Calculated properties

transition-state theory on HSE06-D3(BJ)//r2SCAN+rVV10 run on Si(111), with one H on each top Si atom, etch step (*Si)GeCl3 → *SiCl + GeCl2(g) (GeCl2 leaving), 1.15 nm² cell (remark: r2SCAN+rVV10 missed its lab check on barriers) finished: log₁₀ k at 25 °C (barrier crossing, k in s⁻¹) = -8.2, log₁₀ k at 250 °C (barrier crossing, k in s⁻¹) = 1.0, log₁₀ k at 600 °C (barrier crossing, k in s⁻¹) = 5.9
transition-state theory on rev-vdW-DF2//r2SCAN+rVV10 run on bare TiN(100), reaction BH3 → BH2* + H* (dissociative adsorption), 1.16 nm² cell (remark: r2SCAN+rVV10 missed its lab check on barriers) finished: log10 of the rate constant in s⁻¹ from the adsorbed state at 100 °C = -5.0, log10 of the rate constant in s⁻¹ from the adsorbed state at 200 °C = -1.0, log10 of the rate constant in s⁻¹ from the adsorbed state at 300 °C = 1.7, log10 of the rate constant in s⁻¹ from the adsorbed state at 400 °C = 3.5
transition-state theory on r2SCAN+rVV10 run on hydroxylated wurtzite ZnO(10-10), with 3.0 terminal OH, 3.0 bridging OH and 3.0 H2O per nm², reaction O-H* + TiCl4 → O-TiCl3* + HCl (first ligand exchange), surface supercell of 1.34 nm² (remark: this method missed its lab check on barriers; a lower path may exist; other bonds change too) finished: log10 of the rate constant in s⁻¹ from the adsorbed state at 100 °C = 2.4, log10 of the rate constant in s⁻¹ from the adsorbed state at 200 °C = 4.6, log10 of the rate constant in s⁻¹ from the adsorbed state at 300 °C = 6.1, log10 of the rate constant in s⁻¹ from the adsorbed state at 400 °C = 7.2
transition-state theory on HSE06-D3(BJ)//r2SCAN+rVV10 run on hydroxylated (0001) surface of α-Al2O3 with a bridging OH density of 15.3 nm⁻², reaction O-AlMeCl* + H2O → O-AlCl(OH)* + CH4 (co-reactant's ligand exchange; following O-H* + AlMe2Cl → O-AlMeCl* + CH4; the grafted Al is bonded to one O and two OH of the surface), surface supercell of 1.37 nm² (remark: r2SCAN+rVV10 missed its lab check on barriers) finished: log10 of the rate constant in s⁻¹ from the adsorbed state at 300 °C = 6.3, log10 of the rate constant in s⁻¹ from the adsorbed state at 400 °C = 7.1
transition-state theory on r2SCAN+rVV10 run on otherwise bare Si(001)-(2×1) with one C atom immediately beneath the site, reaction Cl* + H* → HCl(g) (recombinative desorption) at neighbouring atoms of two dimers in one row (Si-Cl and Si-H), surface supercell of 2.36 nm² (remark: this method missed its lab check on barriers; a bare dimer is flat rather than buckled in some state; a state with two lone dangling bonds may have a lower, spin-polarized form; the products lie above the transition state) finished: log10 k (k in s⁻¹) at 400 °C = -7.4, log10 k (k in s⁻¹) at 600 °C = -2.6, log10 k (k in s⁻¹) at 800 °C = 0.4, log10 k (k in s⁻¹) at 1000 °C = 2.4
transition-state theory on RPBE//r2SCAN+rVV10 run on Mo(110) with a terrace F coverage of 0.9 nm⁻², etch step *MoF + *F → MoF2(g) (the Mo is an adatom, and takes F from the terrace), cell area 1.12 nm² (remark: not checked against measurements; a higher saddle may lie on the way; the products lie above the transition state) finished: log10 k for crossing the barrier at 25 °C (k in s⁻¹) = 2.6, log10 k for crossing the barrier at 250 °C (k in s⁻¹) = 7.0, log10 k for crossing the barrier at 600 °C (k in s⁻¹) = 9.4
transition-state theory on RPBE//r2SCAN+rVV10 run on (110) surface of RuAl with 6.0 terrace Cl per nm², etch step *AlCl + *Cl → AlCl2(g) (the Al is an adatom, and takes Cl from the terrace), cell area 1.00 nm² (remark: not checked against measurements; its electronic state is in doubt; r2SCAN+rVV10's magnetism here may be an artefact; the products lie above the transition state) finished: log10 k for crossing the barrier at 25 °C (k in s⁻¹) = 10.9, log10 k for crossing the barrier at 250 °C (k in s⁻¹) = 11.8, log10 k for crossing the barrier at 600 °C (k in s⁻¹) = 12.3
transition-state theory on HSE06-D3(BJ)//r2SCAN+rVV10 with a CCSD(T) cluster correction run on Si(110) surface with all other surface sites capped by H, reaction F* + H* → HF(g) (recombinative desorption) at two bonded surface atoms (Ge-F and Ge-H), surface supercell of 1.25 nm² (remark: r2SCAN+rVV10 missed its lab check on barriers) finished: log10 k (k in s⁻¹) at 400 °C = -3.9, log10 k (k in s⁻¹) at 600 °C = 0.0, log10 k (k in s⁻¹) at 800 °C = 2.5, log10 k (k in s⁻¹) at 1000 °C = 4.2
transition-state theory on r2SCAN+rVV10 run on amorphous SiO2 with 4.1 × 10¹⁴ Si-CH3 groups/cm², etch step (*O)3Si(CH3) + HF(g) + NH3(g) → (*O)2SiF(CH3) + *OH + NH3(g) (HF breaking the Si-O back bond, with NH3 as the proton's relay), Si site with initial Si-O bond lengths of 1.62, 1.64 and 1.67 Å and Si-C of 1.85 Å, cleavage of the 1.62 Å bond, 1.45 nm² surface cell (remark: this method missed its lab check on barriers; may include the release of crowding strain; one patch of a glass that a learned potential made; one site of one small amorphous model; the products lie above the transition state) finished: log10 of the rate constant in s⁻¹ for reaction from the adsorbed state at 25 °C = 1.6, log10 of the rate constant in s⁻¹ for reaction from the adsorbed state at 250 °C = 5.8, log10 of the rate constant in s⁻¹ for reaction from the adsorbed state at 600 °C = 8.1
transition-state theory on RPBE//r2SCAN+rVV10 run on NiAl(110) with 1.1 Br per nm² on its terrace, etch step *NiBr + *Br → NiBr2(g) (the Ni is an adatom, and takes Br from the terrace), 0.92 nm² cell (remark: not checked against measurements; the products lie above the transition state) finished: log10 k for crossing the barrier at 25 °C (k in s⁻¹) = 11.4, log10 k for crossing the barrier at 250 °C (k in s⁻¹) = 11.9, log10 k for crossing the barrier at 600 °C (k in s⁻¹) = 12.2
transition-state theory on rev-vdW-DF2//r2SCAN+rVV10 run on Si(001)-2×1 with H termination outside the reaction site and one Ga substituted for the first atom's dimer partner, reaction Cl* + H* → HCl(g) (recombinative desorption) at neighbouring atoms of two dimers in one row (Si-Cl and Si-H), H-free Ga, 2.36 nm² cell (remark: r2SCAN+rVV10 missed its lab check on barriers; a lower path may exist; the products lie above the transition state) finished: log10 k (k in s⁻¹) at 400 °C = -6.0, log10 k (k in s⁻¹) at 600 °C = -1.5, log10 k (k in s⁻¹) at 800 °C = 1.4, log10 k (k in s⁻¹) at 1000 °C = 3.4
transition-state theory on r2SCAN+rVV10 run on GaN(10-10) slab whose top Ga atoms each carry one NH2 and whose top N atoms each carry one H, reaction N-GaMe2* + NH2 → N-GaMe(CH2)* + NH3 (hydrogen abstraction by a radical; following N-H* + GaMe3 → N-GaMe2* + CH4; the grafted Ga is bonded to one N and one NH2 of the surface), simulation cell of area 0.99 nm² (remark: not checked against measurements) finished: log10 of the rate constant (s⁻¹) for reaction from the adsorbed state at 300 °C = 9.7, log10 of the rate constant (s⁻¹) for reaction from the adsorbed state at 400 °C = 9.8
transition-state theory on ωB97M-V//r2SCAN+rVV10 run on hydroxylated monoclinic HfO2(-111) with 2.3 terminal and 2.3 bridging OH/nm², reaction O-Hf(NEtMe)3* → O-HfH(NEtMe)2* + MeN=CHMe (β-hydride elimination; following O-H* + Hf(NEtMe)4 → O-Hf(NEtMe)3* + HNEtMe; the grafted Hf is bonded to two O of the surface), surface supercell of 1.31 nm² (remark: not checked against measurements; the products lie above the transition state) finished: log10 k (k in s⁻¹) at 100 °C = -12.7, log10 k (k in s⁻¹) at 200 °C = -7.2, log10 k (k in s⁻¹) at 300 °C = -3.6, log10 k (k in s⁻¹) at 400 °C = -1.1
transition-state theory on HSE06-D3(BJ)//r2SCAN+rVV10 run on α-AlF3(01-12) at its sixfold-coordinated site, ligand transfer F* + AlCl(CH3)2 → CH3* + AlFCl(CH3), which hands CH3 to a top Al atom (originally bonded to 6 F), cell area 1.92 nm² (remark: r2SCAN+rVV10 missed its lab check on barriers; a higher saddle may lie on the way; a lower path may exist; the barrier may be largely the molecule's release from another site; the products lie above the transition state; the saddle may be that of another motion) finished: log10 of the rate constant (s⁻¹) from the adsorbed state at 150 °C = -5.5, log10 of the rate constant (s⁻¹) from the adsorbed state at 250 °C = -2.1, log10 of the rate constant (s⁻¹) from the adsorbed state at 350 °C = 0.2
transition-state theory on HSE06-D3(BJ)//r2SCAN+rVV10 run on hydroxylated rutile SnO2 (110) surface with terminal and bridging OH densities of 4.7 and 4.7 nm⁻² respectively, reaction O-H* + GaMe3 → O-GaMe2* + CH4 (first ligand exchange), surface supercell of 1.29 nm² (remark: r2SCAN+rVV10 missed its lab check on barriers; a higher saddle may lie on the way; sensitive to the slab's thickness) finished: log10 of the rate constant in s⁻¹ from the adsorbed state at 400 °C = 9.5
transition-state theory on HSE06-D3(BJ)//r2SCAN+rVV10 with a CCSD(T) cluster correction run on NH2/NH-terminated β-Si3N4(0001) (6.0 NH2/nm², 6.0 NH/nm²), etch step (*N)2(*NH)Ge(NH2) + HF(g) + H2O(g) → (*N)2(*NH)GeF + H2O(g) + NH3(g) (HF replacing NH2, with H2O as the proton's relay; Ge in place of the reacting Si atom), in-plane cell area of 1.50 nm² (remark: r2SCAN+rVV10 missed its lab check on barriers) finished: log10 of the rate constant in s⁻¹ for reaction from the adsorbed state at 25 °C = -4.3, log10 of the rate constant in s⁻¹ for reaction from the adsorbed state at 250 °C = 2.7, log10 of the rate constant in s⁻¹ for reaction from the adsorbed state at 600 °C = 6.5
transition-state theory on r2SCAN+rVV10 run on clean Si(001)-2x1 with its in-plane lattice constant changed by −3.0%, reaction N (adatom) + Si (top layer) → N (top layer) + Si (adatom) (an adatom's exchange into the top layer), surface supercell of 2.22 nm² (remark: not checked against measurements) finished: log10 k (k in s⁻¹) at 400 °C = 5.5, log10 k (k in s⁻¹) at 600 °C = 7.2, log10 k (k in s⁻¹) at 800 °C = 8.3, log10 k (k in s⁻¹) at 1000 °C = 9.0
transition-state theory on ωB97M-V//r2SCAN+rVV10 run on hydroxylated anatase TiO2(001) with 4.7 terminal OH/nm², reaction O-H* + Ti(OiPr)4 → O-Ti(OiPr)3* + iPrOH (first ligand exchange), surface supercell of 1.28 nm² (remark: r2SCAN+rVV10 missed its lab check on barriers; a barrierless path may exist; a lower path may exist; the products lie above the transition state) finished: log10 of the rate constant in s⁻¹ from the adsorbed state at 100 °C = 10.9, log10 of the rate constant in s⁻¹ from the adsorbed state at 200 °C = 11.3, log10 of the rate constant in s⁻¹ from the adsorbed state at 300 °C = 11.5, log10 of the rate constant in s⁻¹ from the adsorbed state at 400 °C = 11.6
transition-state theory on RPBE//r2SCAN+rVV10 run on Nb(110) with a terrace Br coverage of 0.8 nm⁻², etch step *NbBr3 + *Br → NbBr4(g) (the Nb is an adatom, and takes Br from the terrace), cell area 1.23 nm² (remark: not checked against measurements; the products lie above the transition state; the saddle may be that of another motion) finished: log10 k for crossing the barrier at 25 °C (k in s⁻¹) = 4.1, log10 k for crossing the barrier at 250 °C (k in s⁻¹) = 7.6, log10 k for crossing the barrier at 600 °C (k in s⁻¹) = 9.5
transition-state theory on HSE06-D3(BJ)//r2SCAN+rVV10 run on β-Ga2O3(010), hydroxylated, terminal OH 5.8 nm⁻², bridging OH 5.8 nm⁻², reaction O-H* + ZnCl2 → O-ZnCl* + HCl (first ligand exchange), surface supercell of 1.37 nm² (remark: r2SCAN+rVV10 missed its lab check on barriers; a higher saddle may lie on the way; a lower path may exist; the saddle covers only a later part of the step) finished: log10 of the rate constant in s⁻¹ from the start of the path at 100 °C = -0.9, log10 of the rate constant in s⁻¹ from the start of the path at 200 °C = 2.1, log10 of the rate constant in s⁻¹ from the start of the path at 300 °C = 4.0, log10 of the rate constant in s⁻¹ from the start of the path at 400 °C = 5.4
transition-state theory on RPBE//r2SCAN+rVV10 run on (2×1) Ge(100) with Cl on every dimer atom, one each, etch step (*Ge)2GeCl2 + Cl(g) → (*Ge)GeCl3 + *Ge• (Cl• breaking the Ge-Ge back bond; once the site has reacted with 1 Cl2), cell area 1.28 nm² (remark: r2SCAN+rVV10 missed its lab check on barriers; includes the strain of a crowded layer; semilocal DFT tends to lower or remove radicals' barriers; the path was followed in a higher electronic state) finished: log10 of the rate constant (s⁻¹) from the adsorbed state at 25 °C = 4.9
transition-state theory on r2SCAN+rVV10 run on clean Si0.5Ge0.5(001)-(2×1) surface, pseudomorphically strained to Si (−2.0% strain), reaction Al (adatom) + Si (top layer) → Al (top layer) + Si (adatom) (an adatom's exchange into the top layer), surface supercell of 2.36 nm² (remark: not checked against measurements; one random arrangement of the alloy) finished: log10 k (k in s⁻¹) at 400 °C = 3.1, log10 k (k in s⁻¹) at 600 °C = 5.4, log10 k (k in s⁻¹) at 800 °C = 6.9, log10 k (k in s⁻¹) at 1000 °C = 7.9
transition-state theory on HSE06-D3(BJ)//r2SCAN+rVV10 run on clean InAs (110), reaction P (adatom) + As (top layer) → P (top layer) + As (adatom) (an adatom's exchange into the top layer), surface supercell of 1.57 nm² (remark: not checked against measurements; a lower path may exist) finished: log10 k (k in s⁻¹) at 400 °C = 8.6, log10 k (k in s⁻¹) at 550 °C = 9.3, log10 k (k in s⁻¹) at 700 °C = 9.8
transition-state theory on RPBE//r2SCAN+rVV10 run on clean Ge(001)-2×1, reaction N (adatom) + Ge (top layer) → N (top layer) + Ge (adatom) (an adatom's exchange into the top layer), 2.56 nm² cell (remark: not checked against measurements; its electronic state is in doubt) finished: lg(k/s⁻¹), intermediate → TS, at 300 °C = 10.7, lg(k/s⁻¹), intermediate → TS, at 400 °C = 11.0, lg(k/s⁻¹), intermediate → TS, at 500 °C = 11.2